Computed values

hexagonal lanthanum(III) oxide in #164, substitutional vanadium on the lanthanum site, charge 0, spin 1, about C3v symmetry, nucleus: V with 4 O at 1.91 to 1.97 Å, part of the defect and with the most spin | HSE06 hybrid DFT (remark: transition-metal guests' couplings missed their lab check; the orbital term is left out, and may be large) | isotropic ⁵¹V hyperfine coupling constant: -124 MHz | dipolar ⁵¹V hyperfine coupling T (A∥ = a_iso + 2T): 50.0 MHz
surface reaction SiH4(ads) → SiH3(ads) + H(ads) on Co/Si-terminated CoSi(100) initially covered with PF3 at 4.3 per nm², slab area 1.17 × 10⁻¹⁴ cm² per cell | rev-vdW-DF2 (remark: this method missed its lab check on clean surfaces' barriers) | transition-state energy relative to the adsorbed reactant: 0.12 eV | E_a,rev (from separately adsorbed products): 0.23 eV | apparent activation energy relative to the gas-phase reactant: -0.91 eV
aqueous-phase hydrolysis of the Si-N linkage by H3O⁺ in the SiF3-NHSi(CH3)3 cluster representing SiCN, microsolvated by 3 extra waters, 1 mol/L etchant, associative route, not the most favorable path found | PBE0-D3(BJ)/SMD//B3LYP-D4 (remark: this method missed its lab check; probably too high, as the hydronium must stay beside the bond; ωB97M-V's Si-N barriers are far below those from measured etch rates) | Gibbs free energy barrier at 25 °C (largest rise from the reactants or any preceding minimum): 55.8 kJ mol⁻¹
WSi2 (tungsten silicide) in #139, rhodium diffusion via vacancies, replacing silicon, with a silicon-site vacancy as its partner | PBEsol on r2SCAN geometries (remark: the same calculation in r2SCAN missed its lab check; may not be converged with the cell's size; an upper bound) | activation energy for diffusion with a frozen-in vacancy concentration: 0.54 eV
Rh(CH2CHCH2)3* → Rh(CH2CHCH2)2* + CH2CHCH2* on CO-precovered Rh(211) (7.3 CO/nm²), slab area 1.78 × 10⁻¹⁴ cm² per cell | harmonic transition-state theory on RPBE//rev-vdW-DF2 (remark: any barrier to entering the layer is left out; may be too fast, as any rise to the separated fragments isn't counted) | log10 of the reactive uptake coefficient at 300 °C, excluding site blocking by the layer: -22.7
diamond (carbon), cadmium on a lattice site (Cd_C), defect charge 0, total spin 1, approximate point group C3v | r2SCAN on HSE06 geometries (remark: such values missed their lab check; not corrected for spin contamination) | D_SS: 2274 MHz | spin-spin ZFS parameter abs(E_SS): 0.00 MHz
monolayer of MoS2, one impact of a neutral 25 eV O atom, incident along the normal, on a line that passes 1.44 Å from S at the top and 1.89 Å from S at the top, slab at 0 K, at the moment of the greatest force on the projectile | r2SCAN molecular dynamics (remark: one trajectory, not a mean) | net force on the projectile: 17.2 eV/Å | projectile–nearest Mo distance: 1.59 Å | projectile depth d below the host's uppermost atom (d < 0 above it): 1.03 Å | projectile's kinetic energy: 19.27 eV
HF2⁻-mediated Si–Ge bond scission in the SiGe model cluster SiH2(GeH3)-GeH3 in water, associative pathway, 4 additional explicit waters, etchant concentration 1 mol/L | ωB97M-V/SMD//B3LYP-D4 (remark: this method missed its lab check) | electronic energy ΔE of the prereaction complex referenced to the free reactants: -22.4 kJ mol⁻¹ | electronic energy of the first transition state (Si–F bond formation with 2 hydrogen transfers) with respect to the isolated reactants: 14.7 kJ mol⁻¹ | relative electronic energy of the first intermediate (adduct, separated reactants = 0): -0.4 kJ mol⁻¹ | electronic energy change from the isolated reactants to the second intermediate (bond cleaved, center bearing a new group): 24.1 kJ mol⁻¹ | electronic energy of the third transition state relative to the separated reactants (Si-F forms and 2 H transfers): 33.4 kJ/mol | relative electronic energy of the third intermediate, post-cleavage with a new group bonded to the central atom, referenced to the infinitely separated reactants: 7.3 kJ mol⁻¹